Simulation summary

SnAuAg₂ (space group P3m1, #156) was studied in r2SCAN, where its density of states within about 0.2 eV of the Fermi level equals 0.302 states/eV per atom.
MoInN₂ (space group R3̄m, #166) was studied in r2SCAN+rVV10, where its density of states within about 0.2 eV of the Fermi level equals 0.581 states/eV per atom and its mean Fermi velocity equals 3.900 10⁵ m/s.
Within LAK, InMoOF₂ (space group P4/mmm, #123) is found to have a density of states within about 0.2 eV of the Fermi level of 0.489 states/eV per atom.
Within TM, TlSr₃ (space group P4/mmm, #123) (at the lattice parameters of Sr₃Al) (remark: doubtful) is found to have a density of states within about 0.2 eV of the Fermi level of 1.032 states/eV per atom and a mean Fermi velocity of 3.083 10⁵ m/s.
Ti₂MgB₆ (space group P6/mmm, #191) was studied in GAM, where its density of states within about 0.2 eV of the Fermi level equals 0.185 states/eV per atom.
Within r2SCAN, CrWZrC (space group P6̄m2, #187) is found to have a density of states within about 0.2 eV of the Fermi level of 0.965 states/eV per atom.
InBa₂AsP (space group P2₁/m, #11) (pressurized to 0.5 GPa) was studied in PBEsol, where its density of states within about 0.2 eV of the Fermi level equals 0.440 states/eV per atom.
Within MS-PBEl, Cu2PbTe3 (space group Imm2) is found to have a density of states within about 0.2 eV of the Fermi level of 0.532 states/eV per atom.
Within r2SCAN, Pd₄MnSc₃ (space group P4/mmm, #123) is found to have a density of states within about 0.2 eV of the Fermi level of 0.561 states/eV per atom, a spin polarisation near the Fermi level of 1.90 % and a largest spin moment on one atom of 3.881 μB.
Within PBEsol, Bi₂SnZn (space group Fm3̄m, #225) is found to have a density of states within about 0.2 eV of the Fermi level of 0.607 states/eV per atom and a mean Fermi velocity of 8.534 10⁵ m/s.
SnGe₄ (space group R3̄m, #166) was studied in r2SCAN, where its density of states within about 0.2 eV of the Fermi level equals 0.095 states/eV per atom.
Within LDA, Au₃Nb₄ (space group P6/mmm, #191) is found to have a density of states within about 0.2 eV of the Fermi level of 0.939 states/eV per atom.
TiAl7 (space group Fm-3m) (+1% biaxial strain in the (001) plane) was studied in r2SCAN, where its density of states within about 0.2 eV of the Fermi level equals 0.606 states/eV per atom, its energy relative to the unstrained cell equals 1.472 meV/atom and its mean in-plane stress, positive in tension equals 1.474 GPa.
BiIn (space group P4/nmm, #129) (+2.4% biaxial strain parallel to (110)) was studied in mBEEF (remark: doubtful: the k-mesh, or the interpolation on it, may be too coarse), where its density of states within about 0.2 eV of the Fermi level equals 0.238 states/eV per atom and its mean Fermi velocity equals 5.863 10⁵ m/s.
Within PBEsol, A15 Nb₃Si (uniaxial [001] strain of +2.4%, laterally clamped) is found to have a density of states within about 0.2 eV of the Fermi level of 1.292 states/eV per atom and a uniaxial stress, positive in tension of 6.748 GPa.
Within PBEsol, Cu₂Ge₃ (space group P6₃/mmc, #194) is found to have a density of states within about 0.2 eV of the Fermi level of 0.386 states/eV per atom.